Computed values

Calculations on Be2PH (Cmcm) (element: P) with r2SCAN-L yield a site-averaged ³¹P magnetic shielding σ_iso of 846 ppm and a site-to-site variation in ³¹P NMR shielding of 0 ppm.